Calculated properties

Crystal, Case, Method, Remark, Result
HN(CH3)2 on Ni(111), -, rev-vdW-DF2, -, shortest bond from adsorbate N to surface Ni 2.05 Å; C-N bond length within the adsorbate 1.48 Å
SiIN(C(CH3)(NCH3))(CH3) adsorbed at the δ-Ni2Si(100) facet terminated by nickel atoms (cell edges ordered b < a < c), -, rev-vdW-DF2, an adsorbate has partly split, shortest bond from adsorbate N to surface Ni 1.97 Å; shortest bond from adsorbate Si to surface Ni 2.15 Å; shortest bond from adsorbate Si to surface Si 2.85 Å; shortest bond from adsorbate I to surface Ni 2.55 Å; longest C-N bond length within the adsorbate 1.46 Å; C-C bond length within the adsorbate 1.50 Å
NO adsorbed on bare NiAl(110), "coverage 1.08 per nm², intact", rev-vdW-DF2, -, shortest bond from adsorbate N to surface Ni 1.90 Å